With PBE0-D3(BJ)/SMD//B3LYP-D4, we obtain for SiH2F-H oxidation at the Si-H bond (oxidant: AcOOH, solvent: water) (explicit solvation by 3 extra waters, 1 molar etchant, oxidation in more than one elementary step) (remark: this method missed its lab check; the change with temperature is unreliable) a per-bond log10 TST rate (rate in s⁻¹) for 1 M etchant at T = 80 °C of 1.0.
Calculations on the aqueous cleavage of the Si-O bond of Si(OSiH3)2(CH3)-OSiH3 (a cluster model of a low-k organosilicate) by water (helped by H3PO4) (3 further explicit waters, etchant at 1 mol/L, associative path) with PBE0-D3(BJ)/SMD//B3LYP-D4 (remark: this method missed its lab check; the change with temperature is unreliable) yield a per-bond log10 TST rate (rate in s⁻¹) for 1 M etchant at T = 80 °C of -4.6 and a per-bond log10 TST rate (rate in s⁻¹) for 1 M etchant at T = 160 °C of -3.3.